Simulation summary

When BaSrLa4Mg2O10 (I422) is calculated with WC (remark: doubtful: it includes the strain energy of another functional's geometry), the formation energy is -3.27 eV/atom.